Formula  System  Method  Remark  Polarization reversal barrier [meV per formula unit]
polar orthorhombic (Pca21) Hf0.5Zr0.5O2 with Lu on 12.5% of the cation sites and compensating vacancies on 3.12% of the O sites  stress-free, one quasi-random Hf14Zr14Lu4O62 cell, uniform polarization reversal with oxygen crossing the cation planes, through Pbcm  HSE06 on r2SCAN+rVV10 geometries  not checked against measurements  192.5
polar orthorhombic (Pca21) ZrO2 with Ti on 6.25% of the cation sites  (001) film at -1% biaxial strain, one quasi-random Zr30Ti2O64 cell, uniform polarization reversal with the polar and spacer layers swapping roles  HSE06 on r2SCAN+rVV10 geometries  not checked against measurements  38.5